* stannite-type Cu₂HgGeS₄, (101)-oriented surface, outermost layer half a layer of Hg, subsurface S, from the bulk band edges: r²SCAN ionization potential 4.96 eV
* B₂AsP (P4̄m2), (110)-oriented surface, outermost layer half a layer of B, subsurface AsP, from the bulk band edges: r²SCAN ionization potential 4.83 eV
* Ba₂FeSbS₅ (Pnma), (010)-oriented surface, outermost layer Ba, subsurface S, from the bulk band edges: r2SCAN+rVV10 ionization potential 3.59 eV
* beta-YPS (C2/m), (111)-oriented surface, outermost layer O, subsurface YO, from the bulk band edges: r²SCAN ionization potential 6.61 eV
* Rh2O3(III)-type diindium trioxide, (001)-oriented surface, outermost layer O, subsurface In and O, from the bulk band edges: r²SCAN ionization potential 6.40 eV [expt.: In2O3 (Ia-3): ionisation energy = 8.15 eV]
* PbIn₂S₄ (Pnma), (101)-oriented surface, outermost layer S, subsurface In, from the bulk band edges: HSE06 ionization potential 7.12 eV
* AgIn3P2Te2 (P-4m2), (114) surface, ending in In over PTe, from the bulk band edges: r2SCAN+rVV10 ionization potential 4.98 eV
* beta-triboron silicide, (011)-oriented surface, outermost layer 2 B, subsurface SiB₃, from the bulk band edges: r²SCAN ionization potential 6.25 eV